Computed values

ZnTe(001) contacted by Al; r2SCAN meta-GGA; interface energy per unit area 0.86 J/m²